DFT results

otherwise H-covered Ge(001)-2×1, reaction SiH2CH3* + H* → SiH2* + CH4(g) (elimination from an adsorbed fragment; the group's CH3 leaves with the other site's H) at neighbouring atoms of two dimers in one row (Ge-SiH2CH3 and Ge-H), 2.56 nm² cell by r²SCAN+rVV10 (remark: not checked against measurements; a state with two lone dangling bonds may have a lower, spin-polarized form; its electronic state is in doubt; other bonds change too; the path's product lies well above the lowest) → reaction energy (to the separated products) 1.44 eV, desorption energy of the gaseous product 0.07 eV
amorphous GaZnO_x (Ga/Zn = 1/1), Ga atom (bonded to 4 O; 3.91 Å from the defect) at interstitial H (charge -1; as H on metal; nearest metals Zn at 1.6 Å, Ga at 2.1 Å, Ga at 2.4 Å, Zn at 3.0 Å and Zn at 3.1 Å) by r²SCAN (remark: such values missed their lab check; a learned potential made the glass; usually not the lowest form at this charge; the sign means little, as η is near 1) → quadrupole coupling C_Q of ⁷¹Ga 9.7 MHz, field-gradient asymmetry η 0.91
clean (101) surface of TiO$_2$ (anatase, I4_1/amd), etch step *OH + *OH → *O + H2O(g) (H2O forming from OH and a neighbouring OH; once the site has reacted with 2 HBr), 1.16 nm² cell by transition-state theory on r²SCAN+rVV10 (remark: not checked against measurements; the initial surface may have a lower form; the products lie above the transition state) → log10 of the rate constant of crossing the barrier in s⁻¹ (25 °C) -0.7, log10 of the rate constant of crossing the barrier in s⁻¹ (250 °C) 4.9, log10 of the rate constant of crossing the barrier in s⁻¹ (600 °C) 7.8
amorphous SiO$_2$ with a surface F coverage of 4.1 nm⁻², etch step (*O)3SiF + COF2(g) → (*O)2SiF2 + *OCOF (COF2 breaking the Si-O back bond), at the Si that starts bonded to F at 1.56, O at 1.61, O at 1.62 and O at 1.64 Å, whose 1.64 Å bond breaks, 1.45 nm² cell by rev-vdW-DF2//r²SCAN+rVV10 (remark: r2SCAN+rVV10 missed its lab check on barriers; one patch of a glass that a learned potential made; one site of one small amorphous model; the surface is metastable, as it has a lower form) → activation barrier (from the adsorbed state) 1.66 eV, transition-state energy (relative to the separated reactants) 1.36 eV, reverse barrier 2.94 eV, overall barrier (largest rise from any state to a later one) 1.66 eV